DFT results

## Si(110) with H termination away from the reaction site, reaction SbCl3(g) → SbCl2* + Cl* (dissociative adsorption) at two bonded surface atoms (bare Si and bare Si), 1.25 nm² cell
r²SCAN+rVV10 results
Sb-Si bond length of the newly formed bond in the product: 2.68 Å
Cl-Si bond length of the newly formed bond in the product: 2.08 Å